Computed values

Si2H6(ad) → 2 SiH3(ad) on Si-terminated NbSi2(10-12), precovered with 6.5 Br per nm², surface cell area 1.53 nm² / r2SCAN+rVV10//rev-vdW-DF2 (remark: the same calculation in rev-vdW-DF2 missed its lab check on clean surfaces' barriers; the surface itself rearranges; the layer rearranges into a higher form than its reference, and a lower one may exist; only an estimate, as no saddle converged) / reverse activation barrier from the separately adsorbed products 1.98 eV / energy of the transition state relative to the gas-phase reactant 1.46 eV
SiH3Cl(ads) → SiH3(ads) + Cl(ads) on TaSi2(10-12) (Si termination, I precoverage 6.5 nm⁻²), surface cell area 1.53 nm² / rev-vdW-DF2 (remark: this method missed its lab check on clean surfaces' barriers; the surface itself rearranges; the layer rearranges into a higher form than its reference, and a lower one may exist; an adsorbed state may be short-lived; the barrier may be far too high, as the path may not begin at the reactant's lowest pose; the search may have missed a lower arrangement of the layer) / reverse activation barrier from the separately adsorbed products 0.73 eV
elementary step SiH2I2* → SiHI2* + H* on Mo3Si(110) (Si termination) with PF3 pre-adsorbed at 3.7 per nm², surface cell area 1.35 nm² / r2SCAN+rVV10//rev-vdW-DF2 (remark: the same calculation in rev-vdW-DF2 missed its lab check on clean surfaces' barriers; the layer rearranges into a higher form than its reference, and a lower one may exist; an adsorbed state may be short-lived; the saddle is mainly another motion than the bond's breaking) / reverse activation barrier from the separately adsorbed products 0.33 eV